First-principles data

YPdGa in Pnma, orthorhombic / r2SCAN, for the best-conducting or the mean polarisation (remark: above a zero of ε1 at 2.45 eV that is too damped to count) / lowest plasmon energy ħω_p (highest-conductivity or averaged polarization): 13.25 eV
Tl3Ag2Te6 in I4/mmm, tetragonal / r2SCAN+rVV10, for the best-conducting or the mean polarisation (remark: above a zero of ε1 at 2.46 eV that is too damped to count) / lowest plasmon energy ħω_p (highest-conductivity or averaged polarization): 12.72 eV
ScThS3 in Cmcm, orthorhombic / r2SCAN+rVV10, for the best-conducting or the mean polarisation / lowest plasmon energy ħω_p (highest-conductivity or averaged polarization): 18.59 eV
AgAl4 in P63/mmc, hexagonal, wavelength: 633, thickness: 10 / r2SCAN+rVV10, for the best-conducting or the mean polarisation / lowest plasmon energy ħω_p (highest-conductivity or averaged polarization): 15.37 eV
SrHf3S6 in C2/m, monoclinic / r2SCAN, for the best-conducting or the mean polarisation / lowest plasmon energy ħω_p (highest-conductivity or averaged polarization): 1.67 eV
Li2In3 in P4/mbm, tetragonal / r2SCAN, for the best-conducting or the mean polarisation / lowest plasmon energy ħω_p (highest-conductivity or averaged polarization): 11.20 eV
Nb3Pd in Pm-3n, cubic / r2SCAN, for the best-conducting or the mean polarisation (remark: above a zero of ε1 at 0.31 eV that is too damped to count) / lowest plasmon energy ħω_p (highest-conductivity or averaged polarization): 9.98 eV
MgZr2Te in Fm-3m, cubic / r2SCAN+rVV10, for the best-conducting or the mean polarisation / lowest plasmon energy ħω_p (highest-conductivity or averaged polarization): 17.26 eV
SrNiGe2 in Cmcm / r2SCAN, for the best-conducting or the mean polarisation / lowest plasmon energy ħω_p (highest-conductivity or averaged polarization): 14.05 eV
zirconium tritelluride in P21/m, monoclinic / r2SCAN+rVV10, for the best-conducting or the mean polarisation / lowest plasmon energy ħω_p (highest-conductivity or averaged polarization): 17.29 eV
SrCa2Rh in Cmcm, orthorhombic / r2SCAN, for the best-conducting or the mean polarisation / lowest plasmon energy ħω_p (highest-conductivity or averaged polarization): 5.89 eV
Lu4S5 in I4/m, tetragonal, wavelength: 633, thickness: 200 / PBEsol, for the best-conducting or the mean polarisation / lowest plasmon energy ħω_p (highest-conductivity or averaged polarization): 1.90 eV